Calculated properties

A sheet of Al2Si2P3Br3 (space group P31m) (3 layers) was studied in r2SCAN+D3(BJ), where its cleavage energy equals 0.2 J/m2.
A sheet of ordered GaTe$_{0.5}$Se$_{0.5}$ (space group Pnma) (1 layer) was studied in PBEsol+D3, where its cleavage energy equals 0.3 J/m2.